With r²SCAN molecular dynamics, we obtain for the recoil ejection of CuO from the surface of O/Cu(111) at a coverage of 6.1 atoms/nm² (kick along the outward normal to the group CuO as a whole with ligands that it shared with its neighbours, which has 9 Cu-Cu and 2 O-Cu bonds to the surface and whose Cu lies 1.13 Å below the highest atom, 0.66 nm² cell at 0 K, one trajectory after a recoil of 7.654 eV) a magnetic moment within the CuO's atomic spheres (at 13.5 fs) of 0.00 μB, a magnetic moment within the CuO's atomic spheres (at 26.33 fs) of 0.00 μB, a magnetic moment within the CuO's atomic spheres (at 42.09 fs) of 0.00 μB, a magnetic moment within the CuO's atomic spheres (at 61.57 fs) of 0.00 μB, a magnetic moment within the CuO's atomic spheres (at 80.65 fs) of 0.00 μB and a magnetic moment within the CuO's atomic spheres (at 98.5 fs) of 0.00 μB.